| Crystal | Case | Theory | Remark | E_rel of the parent crystal (reference: bulk monoclinic P21/c) [meV per cation] |
|---|---|---|---|---|
| isolated slab with 8 metal-atom layers built from bulk ferroelectric Pca21 Hf₀.₅Zr₀.₅O₂ in the (101) orientation | P ∥ c, alternating Hf/Zr planes, 1 HF(ads)/37 Å² on each face | LDA on r2SCAN+rVV10 geometries | not checked against measurements | 43.3 |
| isolated slab with 5 metal-atom layers built from bulk ferroelectric Pca21 HfO₂ in the (111) orientation | c as polar axis, peroxo groups on both surfaces from 4 additional O per 45 Å² on each | LDA on r2SCAN+rVV10 geometries | not checked against measurements | 48.6 |